Computed values

Q: What does DFT-PBEsol give for tetragonal nickel scandium germanide (Ni2ScGe2) (space group I4/mmm, no. 139)?
A: The bulk modulus B_0 is 136 GPa.

Q: What does PET-MAD-S 1.6 (machine-learned potential) give for tetragonal barium mercury bismuth hydride (BaHgBiH) (space group P4/nmm, no. 129)?
A: The bulk modulus B_0 is 32 GPa.

Task: estimate the MACE-MPA-0 (machine-learned potential) result for rhombohedral cadmium beryllium telluride (Cd2Be5Te7) (space group R3m, no. 160).
Answer: bulk modulus B_0 54 GPa

Task: estimate the PET-OMat-S (machine-learned potential) result for trigonal Cd6 S4 Se1 Te1 (space group P3m1, no. 156).
Answer: bulk modulus B_0 47 GPa